The reaction Cl* + Hf(NEtMe)4 → NEtMe* + HfCl(NEtMe)3 (Hf(NEtMe)4 = tetrakis(ethylmethylamido)hafnium) on (101)-oriented α-cristobalite SiO2 capped with 4.9 Cl atoms per nm² of surface (1.63 nm² cell) was studied in HSE06-D3(BJ)//r²SCAN+rVV10 (remark: not checked against measurements), where its net reaction energy with reactants and products at infinite separation equals -1.08 eV and its reaction energy between isolated reactants and isolated products, surface annealed equals -1.17 eV.

The reaction O-H* + Hf(NMe2)4 → O-Hf(NMe2)3* + HNMe2 (Hf(NMe2)4 = tetrakis(dimethylamido)hafnium) at a full inhibitor layer of 1-hexyne (bound by BuCCH + OH* → C6H9* + H2O; 5.0 per nm²), less one molecule per cell, on non-crystalline HfO2 with 6.7 surface OH groups per square nanometer (1.19 nm² cell) was studied in optB88-vdW//r²SCAN+rVV10 (remark: not checked against measurements; a surface atom is drawn up, over an unknown barrier; one patch of a glass that a learned potential made), where its reaction energy from the separated reactants to the adsorbed products equals -0.46 eV.

The reaction Al(iBu)3 → Al(iBu)2* + iBu* (Al(iBu)3 = triisobutylaluminium) at a full inhibitor layer of aniline (bound by aniline → C6H6N* + ½ H2; 1.9 per nm²) on Ru (0001), bare (1.57 nm² cell) was studied in r²SCAN+rVV10 (remark: not checked against measurements), where its reaction energy from the separated reactants to the adsorbed products equals -1.18 eV.

Within r²SCAN+rVV10, the reaction [C6H6O3P]* + Ru(tmm)(CO)3 → [C6H6O3P]Ru(tmm)(CO)2* + CO (Ru(tmm)(CO)3 = tricarbonyl(trimethylenemethane)ruthenium) at a full inhibitor layer of phenylphosphonic acid (bound by PhPO3H2 → PC6H6O3* + ½ H2; 4.5 per nm²), less one molecule per cell, on clean TiN(100) (1.78 nm² cell) (remark: not checked against measurements) is found to have a reaction energy from the separated reactants to the adsorbed products of 2.10 eV and a net reaction energy with reactants and products at infinite separation of 2.12 eV.

The reaction [C2H3O2]* + HfCp2Me2 → Me* + [C2H3O2]Hf(C5H5)2Me* (HfCp2Me2 = bis(cyclopentadienyl)dimethylhafnium) at a full inhibitor layer of acetic acid (bound by AcOH → C2H3O2* + ½ H2; 6.7 per nm²), less one molecule per cell, on bare Cu(111) (1.48 nm² cell) was studied in optB88-vdW//r²SCAN+rVV10 (remark: not checked against measurements), where its reaction energy from the separated reactants to the adsorbed products equals -1.43 eV.

Within rev-vdW-DF2//r²SCAN+rVV10, the reaction MoCl5 → MoCl4* + Cl* at a full inhibitor layer of (dimethylamino)dimethyl(3,3,3-trifluoropropyl)silane (bound by SiMe2(C2H4CF3)(NMe2) → SiC7H15NF3* + ½ H2; 2.0 per nm²), less one molecule per cell, on Mo (110), bare (1.54 nm² cell) (remark: not checked against measurements; other bonds change too) is found to have a reaction energy from the separated reactants to the adsorbed products of -7.12 eV.